{"formula": "adsorbate-free Cu(111)", "case": "surface Cu atom (bonded to 9 Cu, and to Cl and Mo of the adsorbate; 0.2 Å above the adsorbate-free surface's top heavy atom; one of 2 alike) beside the adsorbed product of the step MoCl4* → MoCl3* + Cl* (earlier: MoCl5 dissociates at its bond to Cl), coverage 1.14 per nm²", "xc": "RPBE ΔSCF on r2SCAN+rVV10 geometries", "remark": "its lab check passed, but had no case like this; the product may have lower forms", "BE(Cu 2p3/2) relative to the Fermi edge with single-line experimental calibration [eV]": 932.57, "XPS chemical shift of Cu 2p3/2 from the substrate component [eV]": -0.24}
{"formula": "bare Cu2O(111)", "case": "surface Cu atom (bonded to O, and to O of the adsorbate; 0.6 Å below the adsorbate-free surface's top heavy atom) beside reacted CF3COOH (split into C2F3O2 (on Cu) and H (on O)), coverage 0.81 per nm²", "xc": "HSE06 ΔSCF on r2SCAN+rVV10 geometries", "remark": "its lab check passed, but had no case like this; another termination may be more stable; the surface is metastable, as it has a lower form; includes a rearrangement of the slab; its calibration, in a metal, may not carry over; other products may be lower; less sure for a transition metal in a compound", "Cu 2p3/2 binding energy (referenced to the vacuum level of the adsorbate-free surface, calibrated to one measured line) [eV]": 937.64}
{"formula": "α-cristobalite SiO2(101) surface with 4.9 single silanol groups per nm²", "case": "Cu atom (in CuH3N2; bonded to N, and to O of the surface) of the adsorbed product of the step O-Cu(hfac)* + N2H4 → O-Cu(NHNH2)* + Hhfac (earlier: Cu(hfac)2 binds at O-H and loses hfac as Hhfac), coverage 0.61 per nm²", "xc": "PBEsol ΔSCF on r2SCAN+rVV10 geometries", "remark": "its lab check passed, but had no case like this; its calibration, in a metal, may not carry over; the product may have lower forms; less sure for a transition metal in a compound", "Cu 2p3/2 binding energy (referenced to the vacuum level of the adsorbate-free surface, calibrated to one measured line) [eV]": 939.16}